Calculations on a Zn substitutional on Cd in hexagonal cesium cadmium bromide (1 out of 12) with HSE06 yield a lattice parameter a of 7.832 Å, a unit cell dimension c of 6.825 Å, an average of the 6 shortest interatomic distances from the doping site of 2.655 Å and a volumetric strain based on volume per atom of -0.673 %. Calculations on a S substitutional on P (site 5 of 6) in monoclinic Ga4P3As (Pm) (1 out of 12) with r²SCAN yield a lattice parameter a of 6.748 Å, a lattice constant b of 3.925 Å, a unit cell dimension c of 12.89 Å, an average of the 4 shortest interatomic distances from the doping site of 2.471 Å and a volumetric strain based on volume per atom of 0.806 %. Calculations on CsK2Au2 (Cmc21) with r²SCAN yield a lattice parameter a of 5.184 Å, a lattice constant b of 15.55 Å, a unit cell dimension c of 9.949 Å, a crystal density of 5.012 g cm⁻³, a mean nearest-neighbour distance of 3.242 Å and a minimum nearest-neighbour distance of 2.845 Å. With r2SCAN+D3(BJ), we obtain for Sb substituting for Si in Si2SSe3 (Cm) (12.5% Sb) a lattice parameter a of 11.52 Å, a lattice constant b of 5.871 Å, a unit cell dimension c of 5.614 Å, an average of the 4 shortest interatomic distances from the doping site of 2.606 Å and a volumetric strain based on volume per atom of 2.301 %. Calculations on rhombohedral indium selenide (In3Se4) (R-3m) with r2SCAN+D3(BJ) yield a lattice parameter a of 3.995 Å and a unit cell dimension c of 38.28 Å. Measurements on it find a = 3.964, c = 39.59 Å (layered rhombohedral). With PBEsol, we obtain for a (111) surface slab of titanium aluminum carbide (Ti6Al2C) (thickness: approx. 14 Å, indexing: ordered cell) a lattice parameter a of 5.772 Å, a mean nearest-neighbour distance of 2.246 Å and a vertical height h between the lowest and highest atoms of 11.93 Å. With HSE06, we obtain for orthorhombic copper bismuth telluride (CuBiTe3) (Cmc2_1) a lattice parameter a of 4.464 Å, a lattice constant b of 19.69 Å, a unit cell dimension c of 7.384 Å, a crystal density of 6.707 g cm⁻³, a mean nearest-neighbour distance of 2.718 Å and a mean bond length at the Cu site for 4-fold coordination of 2.609 Å. With r²SCAN, we obtain for a N substitutional on O (site 3 of 3) in monoclinic strontium iridium oxide (Sr2Ir3O8) (C2/m) (1 out of 16) a lattice parameter a of 11.40 Å, a lattice constant b of 6.390 Å, a unit cell dimension c of 5.359 Å, an average of the 2 shortest interatomic distances from the doping site of 1.855 Å and a volumetric strain based on volume per atom of 0.274 %. Calculations on a Si substitutional on Al in tetragonal potassium aluminum hydride (K2AlH5) (P4/mmm) (1 out of 4) with r²SCAN yield a lattice parameter a of 5.850 Å, a unit cell dimension c of 3.638 Å, an average of the 6 shortest interatomic distances from the doping site of 1.627 Å and a volumetric strain based on volume per atom of 1.056 %. Calculations on B substituting for Si in ZrSiO4 (I41/amd) (1 in 8) with HSE06 yield a lattice parameter a of 6.606 Å, a unit cell dimension c of 5.915 Å, an average of the 4 shortest interatomic distances from the doping site of 1.473 Å and a volumetric strain based on volume per atom of -1.196 %. Calculations on a Lu substitutional on Sr (site 2 of 2) in monoclinic Sr2GeS4 (P2_1/m) (1 out of 8) with PBEsol yield a lattice parameter a of 6.620 Å, a lattice constant b of 6.537 Å, a unit cell dimension c of 8.099 Å, an average of the 6 shortest interatomic distances from the doping site of 2.843 Å and a volumetric strain based on volume per atom of -2.526 %. With r²SCAN, we obtain for a Hf substitutional on Zr (13-fold site) in monoclinic iron zirconium silicide (Fe2Zr3Si4) (C2/m) (1 out of 9) a lattice parameter a of 9.858 Å, a lattice constant b of 3.912 Å, a unit cell dimension c of 7.522 Å, an average of the 13 shortest interatomic distances from the doping site of 2.853 Å and a volumetric strain based on volume per atom of -0.331 %. Calculations on an As substitutional on Te (site 2 of 3) in monoclinic cadmium zinc telluride (Cd2ZnTe3) (Cc) (1 out of 18) with r²SCAN yield a lattice parameter a of 7.789 Å, a lattice constant b of 13.56 Å, a unit cell dimension c of 7.787 Å, an average of the 4 shortest interatomic distances from the doping site of 2.545 Å and a volumetric strain based on volume per atom of -1.390 %. Calculations on a Mn substitutional on Ni in tetragonal intermetallic RhPt9Ni2 (P4/mmm) (1 out of 8) with r²SCAN yield a lattice parameter a of 3.877 Å, a unit cell dimension c of 11.64 Å, an average of the 12 shortest interatomic distances from the doping site of 2.743 Å and a volumetric strain based on volume per atom of 0.404 %. With PBEsol, we obtain for SnGe2Te3 (P21/m) a lattice parameter a of 6.323 Å, a lattice constant b of 4.133 Å, a unit cell dimension c of 13.21 Å, a crystal density of 6.277 g cm⁻³, a mean nearest-neighbour distance of 2.788 Å and a cell angle beta (conventional cell) of 97.41 deg. With PBEsol, we obtain for hexagonal intermetallic Mn5Rh (P-62m) a lattice parameter a of 4.353 Å, a unit cell dimension c of 3.973 Å, a crystal density of 9.617 g cm⁻³, a mean nearest-neighbour distance of 2.453 Å and a minimum nearest-neighbour distance of 2.446 Å.